Calculated properties

interstitial H near the interface of amorphous Al2O3 on ZnO(11-20) (5.5 Å from interface 1 on the ZnO side, binds 1 O when charged +1 and 3 Zn when charged -1) was studied in HISS (remark: one site in one model; a metastable level in HSE06; the same calculation in HSE06 missed its lab check), where its transition level above valence band of ZnO (0/-1) equals 2.63 eV.